DFT results

pristine (100) surface of TiN, tricarbonyl(1,3-cyclohexadiene)ruthenium adsorbed on a full inhibitor layer of butanethiol (bound by BuSH → C4H9S* + ½ H2; 5.6 per nm²), 1.78 nm² periodic slab model / r2SCAN+rVV10 (remark: its electronic state is in doubt; the reference layer relaxed to a lower form) / nearest-neighbour distance from the molecule's Ru to inhibitor H 3.22 Å / height of the precursor's Ru relative to the undisturbed layer's topmost non-H atom 3.8 Å / net QTAIM (Bader) charge of the adsorbed species 0.00 e